* HgZn2SSe2 [Imm2], (010) surface, 4.0 Å film: r2SCAN+D3(BJ)-ATM+SOC (remark: doubtful: it includes the strain energy of another functional's geometry) E_surf 0.38 J m⁻²
* SrMoNiP2 [#119], (100) facet, 3.9 Å thick film: DFT (PBEsol) E_surf 1.42 J m⁻²
* Mg6SSe5 [C2/m]: PET-OMat-S (machine-learned potential) average volume per atom 20.4 Å3/atom
* TiRuZn [#107], neutral Zn vacancy, 27-atom cell, μ_i = μ_i(pure element): TM (remark: doubtful: it includes the strain energy of another functional's geometry) formation energy E_f 2.61 eV
* CdZn3S3Te [#156]: DFT (PBEsol) computed HOMO-LUMO energy gap ΔE_HL 0.000 eV
* Mg2Zn3SSe4 [#160], substitutional Ag on the Mg site (site 2 of 2), 1-in-8 replacement: HSE06 hybrid DFT (remark: doubtful: the run may have ended in a false, metastable or unconverged electronic or spin state) computed largest gap near E_F 2.346 eV, computed HOMO-LUMO energy gap ΔE_HL 0.000 eV, net μ_spin per cell 0.000 μ_B, max. atomic spin moment m_s 0.000 μ_B
* PtFeO2, thin (11-20)-oriented layer, thickness t ≈ 8 Å (ordered-cell indices), Cr substitution at the outermost Fe sites: HSE03 computed VBM–CBM gap 0.00 eV
* ZrMnGa5 [#123]: HSE06 hybrid DFT density of states N(E) averaged over approximately E_F ± 0.4 eV 0.317 states/eV per atom, spin polarization around the Fermi energy -1.95 %, max. atomic spin moment m_s 3.365 μ_B
* Ti7RhAl4C4 [#39], distant pair: SCAN density of states N(E) averaged over approximately E_F ± 0.4 eV 0.553 states/eV per atom
* CoRh2Pd12 [#12]: HSE06 hybrid DFT computed VBM–CBM gap 0.00 eV
* molybdenum disilicide (MoSi2) [#62], substitutional As on the Si site (10-fold site), 1-in-16 replacement: HSE06 hybrid DFT substitutional energy 0.68 eV
* Sc2RuZn2 [#139]: HISS computed VBM–CBM gap 0.00 eV